First-principles data

Compound	Case	Theory	Remark	Result
gas-phase dissociative electron attachment e⁻ + AlMe2(nBu) → AlMe(nBu)⁻ + CH3	-	r2SCAN-D4//ωB97X-D3(BJ)	not checked against measurements	thermodynamic threshold (T = 0 K) 2.47 eV
S substituting for Al at the Σ3 (112)[11̄0] symmetric tilt grain boundary in L1_2 Al₃Sc	solute concentration at the boundary of 1 atom/1.64 nm²	RPBE	not checked against measurements; the cut leaves faces that lie above the crystal's plain ones	solute-induced change in the work of separation per solute atom in the Rice-Wang model, lowest-energy site on either fracture surface (negative = embrittling) -1.54 eV
gas-phase reaction P(nPr)3 → PH(nPr)2 + propene	-	CCSD(T)//PBE0-D3(BJ)	not checked against measurements	single-step enthalpy barrier at 298 K 297.3 kJ mol⁻¹
the reactant complex of the gas-phase ligand exchange Ni(tmeda)Cl2 + AlH3 → NiH(tmeda)Cl + AlH2Cl	triplet; tmeda: tetramethylethylenediamine	ωB97X-D3(BJ)	-	length of the Ni–Cl bond that is cleaved in the reaction 2.29 angstrom; Mayer bond order for the nickel–chlorine bond that undergoes cleavage in the reaction 0.64; length of the Al–H bond that is cleaved in the reaction 1.62 angstrom; Mayer bond order for the aluminum–hydrogen bond that undergoes cleavage in the reaction 0.86; Ni–H separation for the bond created by the reaction 3.92 angstrom; Mayer bond order of the Ni–H bond formed in the reaction 0.00